Calculations on the (0001) facet of C40 tantalum disilicide (11.0 Å thick film) with vdW-DF-cx (remark: doubtful: it includes the strain energy of another functional's geometry) yield a surface energy of 2.77 J/m2.

Calculations on the (001) facet of B1 potassium hydride (16.8 Å thick film) with PBEsol yield a surface energy of 0.15 J/m2.

With PET-OMat-S (machine-learned potential), we obtain for the (110) facet of B2 cobalt monosilicide (7.8 Å thick film) a surface energy of 0.80 J/m2.

Calculations on the (010) facet of Sb4SeTe5 (Cm, no. 8) (4.2 Å thick film) with PBE+D3(BJ) (remark: doubtful: it includes the strain energy of another functional's geometry) yield a surface energy of 0.42 J/m2.

With RPBE, we obtain for the (11-20) facet of copper gallium ditelluride (R-3m, no. 166) (8.1 Å thick film) (remark: doubtful: it includes the strain energy of another functional's geometry) a surface energy of 0.15 J/m2.

Calculations on the (11-20) facet of Ga2NAs (P3m1, no. 156) (7.1 Å thick film) with PBEsol yield a surface energy of 0.13 J/m2.

With PET-MAD-S 1.6 (machine-learned potential), we obtain for the (11-20) facet of BiIn2 (P-6m2, no. 187) (13.6 Å thick film) a surface energy of 0.23 J/m2.

With PBEsol, we obtain for the (100) facet of bridgmanite (magnesium metasilicate) (Pnma, no. 62) (4.9 Å thick film) a surface energy of 1.32 J/m2.

Calculations on the (010) surface of B33 HfNi (Cmcm) (19.4 Å film) with PBEsol yield a surface energy of 1.90 J/m2.

Calculations on the (0001) facet of hcp gold (P6_3/mmc, no. 194) (7.2 Å thick film) with LDA (remark: doubtful: it includes the strain energy of another functional's geometry) yield a surface energy of 1.12 J/m2. Experiment gives Au (Fm-3m) a mean surface energy of 1.35 J/m².

Calculations on the (100) surface of MnFeCo (I4mm) (5.6 Å film) with PBEsol yield a surface energy of 2.79 J/m2.

Calculations on the (110) surface of Nb2TaCN2 (I4mm) (4.4 Å film) with r2SCAN yield a surface energy of 1.32 J/m2.